{"formula": "AgBiSb2Te4", "sg": "I4/mmm, No. 139", "xc": "r²SCAN+D3(BJ)-ATM", "remark": "doubtful: the cell and its end members may not have kept one structure", "ΔH_mix relative to AgSb3Te4 (I4/mmm) and AgBi3Te4 (I4/mmm) [meV/atom]": -0.905}
{"formula": "AgBi2SbTe4", "sg": "I4/mmm", "xc": "r²SCAN+D3(BJ)-ATM", "remark": "doubtful: the cell and its end members may not have kept one structure", "ΔH_mix relative to AgSb3Te4 (I4/mmm) and AgBi3Te4 (I4/mmm) [meV/atom]": 7.471}